Calculated properties

We ran r2SCAN+U on Li2NiMn3O8 in P4332 and found that its mean Bader charge (Li) is 0.90 e, its mean Bader charge (Ni) is 1.31 e, its mean Bader charge (Mn) is 2.00 e and its mean Bader charge (O) is -1.14 e.
We ran r²SCAN on Cu3ZnCr8Se16 in R3m and found that its mean Bader charge (Cu) is 0.50 e, its mean Bader charge (Zn) is 0.83 e, its mean Bader charge (Cr) is 1.25 e and its mean Bader charge (Se) is -0.77 e.
We ran r²SCAN on Zr<sub>3</sub>Al in Pmmn and found that its mean Bader charge (Zr) is 0.39 e and its mean Bader charge (Al) is -1.18 e.
We ran r²SCAN on Sc<sub>4</sub>InSnC<sub>2</sub> in P-6m2 and found that its mean Bader charge (Sc) is 1.65 e, its mean Bader charge (In) is -1.08 e, its mean Bader charge (Sn) is -1.04 e and its mean Bader charge (C) is -2.23 e.
When La2FePtN in P4/mmm is calculated with r²SCAN, the mean Bader charge (La) is 1.55 e, the mean Bader charge (Fe) is 0.27 e, the mean Bader charge (Pt) is -1.70 e and the mean Bader charge (N) is -1.66 e.
When La2Ag3InGa4 in P-4m2 is calculated with r²SCAN, the mean Bader charge (La) is 1.54 e, the mean Bader charge (Ag) is -0.73 e, the mean Bader charge (In) is -0.08 e and the mean Bader charge (Ga) is -0.20 e.
We ran r2SCAN+U on MnSn(PO<sub>4</sub>)<sub>2</sub> in P2<sub>1</sub>/m and found that its mean Bader charge (Mn) is 1.62 e, its mean Bader charge (Sn) is 2.69 e, its mean Bader charge (P) is 3.87 e and its mean Bader charge (O) is -1.51 e.
When InZrS<sub>2</sub> in R-3m is calculated with r2SCAN+rVV10, the mean Bader charge (In) is 0.35 e, the mean Bader charge (Zr) is 2.04 e and the mean Bader charge (S) is -1.19 e.
We ran r2SCAN+rVV10 on C8H12Ag2FeN4O2S2 in P21/c and found that its mean Bader charge (S) is 1.21 e.
We ran r²SCAN on K<sub>2</sub>NaAg<sub>3</sub>(CN)<sub>6</sub> in P-31m and found that its mean Bader charge (K) is 0.88 e, its mean Bader charge (Na) is 0.90 e, its mean Bader charge (Ag) is 0.46 e, its mean Bader charge (C) is 0.82 e and its mean Bader charge (N) is -1.50 e.
When CdC<sub>12</sub>N<sub>2</sub>H<sub>10</sub>Br<sub>2</sub> in P-1 is calculated with r2SCAN+rVV10, the mean Bader charge (N) is -1.33 e, the mean Bader charge (H) is 0.08 e, the mean Bader charge (Cd) is 1.15 e, the mean Bader charge (C) is 0.16 e and the mean Bader charge (Br) is -0.63 e.
We ran r²SCAN on TiNi<sub>12</sub>Al<sub>3</sub> in P4/mmm and found that its mean Bader charge (Ti) is 1.45 e, its mean Bader charge (Ni) is -0.63 e and its mean Bader charge (Al) is 2.04 e.
When Y2FeIr3P4 in P-4m2 is calculated with r²SCAN, the mean Bader charge (Y) is 1.79 e, the mean Bader charge (Fe) is 0.41 e, the mean Bader charge (Ir) is -0.82 e and the mean Bader charge (P) is -0.38 e.
When CaAu<sub>4</sub>In in Cmmm is calculated with r²SCAN, the mean Bader charge (Ca) is 1.40 e, the mean Bader charge (Au) is -0.55 e and the mean Bader charge (In) is 0.81 e.
We ran r²SCAN on Ti8CoAu3 in P4/mmm and found that its mean Bader charge (Ti) is 0.76 e, its mean Bader charge (Co) is -1.48 e and its mean Bader charge (Au) is -1.33 e.
When Ba<sub>2</sub>MgIn<sub>2</sub>Bi<sub>4</sub> in C2/m is calculated with r2SCAN+rVV10, the mean Bader charge (Ba) is 1.26 e, the mean Bader charge (Mg) is 1.44 e, the mean Bader charge (In) is 0.13 e and the mean Bader charge (Bi) is -1.06 e.
We ran r²SCAN on Sc<sub>2</sub>PtGa<sub>3</sub> in P3m1 and found that its mean Bader charge (Sc) is 1.58 e, its mean Bader charge (Pt) is -1.87 e and its mean Bader charge (Ga) is -0.43 e.
When MoRu<sub>2</sub>Zn in Fm-3m is calculated with r²SCAN, the mean Bader charge (Mo) is 0.85 e, the mean Bader charge (Ru) is -0.58 e and the mean Bader charge (Zn) is 0.30 e.
We ran r²SCAN on Co<sub>4</sub>NiRhIr<sub>2</sub> in P4/mmm and found that its mean Bader charge (Co) is 0.41 e, its mean Bader charge (Ni) is 0.05 e, its mean Bader charge (Rh) is -0.26 e and its mean Bader charge (Ir) is -0.71 e.
When LiSbP2O7 in P21 is calculated with r²SCAN, the mean Bader charge (Li) is 0.91 e, the mean Bader charge (Sb) is 2.14 e, the mean Bader charge (P) is 3.88 e and the mean Bader charge (O) is -1.54 e.
When Y<sub>4</sub>IrGe<sub>8</sub> in Pmm2 is calculated with r²SCAN, the mean Bader charge (Y) is 1.67 e, the mean Bader charge (Ir) is -1.45 e and the mean Bader charge (Ge) is -0.66 e.
When LaPdAuZn in R3m is calculated with r²SCAN, the mean Bader charge (La) is 1.61 e, the mean Bader charge (Pd) is -0.85 e, the mean Bader charge (Au) is -1.03 e and the mean Bader charge (Zn) is 0.27 e.
We ran r²SCAN on Sr<sub>2</sub>AuZn<sub>4</sub>Ga<sub>3</sub> in P-4m2 and found that its mean Bader charge (Sr) is 1.39 e, its mean Bader charge (Au) is -0.95 e, its mean Bader charge (Zn) is -0.15 e and its mean Bader charge (Ga) is -0.42 e.
We ran r²SCAN on LiThF<sub>5</sub> in I4<sub>1</sub>/a and found that its mean Bader charge (Li) is 0.92 e, its mean Bader charge (Th) is 3.08 e and its mean Bader charge (F) is -0.80 e.
We ran r²SCAN on U<sub>2</sub>Fe<sub>12</sub>P<sub>7</sub> in P-6 and found that its mean Bader charge (U) is 1.55 e, its mean Bader charge (Fe) is 0.26 e and its mean Bader charge (P) is -0.89 e.
When CaCuAgIn in F-43m is calculated with r²SCAN, the mean Bader charge (Ca) is 1.34 e, the mean Bader charge (Cu) is -0.53 e, the mean Bader charge (Ag) is -0.66 e and the mean Bader charge (In) is -0.15 e.
When Zn<sub>3</sub>V<sub>2</sub>Si<sub>4</sub>O<sub>14</sub> in C2/c is calculated with r2SCAN+U, the mean Bader charge (Zn) is 1.38 e, the mean Bader charge (V) is 1.96 e, the mean Bader charge (Si) is 3.33 e and the mean Bader charge (O) is -1.53 e.
When K<sub>7</sub>O<sub>2</sub>ICl<sub>2</sub> in I4/mmm is calculated with r2SCAN+rVV10, the mean Bader charge (K) is 0.80 e, the mean Bader charge (O) is -1.52 e, the mean Bader charge (I) is -0.81 e and the mean Bader charge (Cl) is -0.88 e.
We ran r²SCAN on SrCa2Pd8Pt in R-3m and found that its mean Bader charge (Sr) is 1.42 e, its mean Bader charge (Ca) is 1.40 e, its mean Bader charge (Pd) is -0.42 e and its mean Bader charge (Pt) is -0.85 e.
We ran r²SCAN on SrPdCr2O8 in P-3 and found that its mean Bader charge (Sr) is 1.71 e, its mean Bader charge (Pd) is 1.33 e, its mean Bader charge (Cr) is 2.17 e and its mean Bader charge (O) is -0.92 e.
We ran r²SCAN on FeRuRh6 in P4/mmm and found that its mean Bader charge (Fe) is 0.77 e, its mean Bader charge (Ru) is 0.25 e and its mean Bader charge (Rh) is -0.17 e.
We ran r2SCAN+rVV10 on K4ScNp3Se8 in R-3m and found that its mean Bader charge (K) is 0.80 e, its mean Bader charge (Sc) is 1.83 e, its mean Bader charge (Np) is 1.79 e and its mean Bader charge (Se) is -1.30 e.